antifluorite Ir$_2$P was studied in r²SCAN, where its elastic shear modulus equals 104 GPa and its modulus of elasticity equals 280 GPa.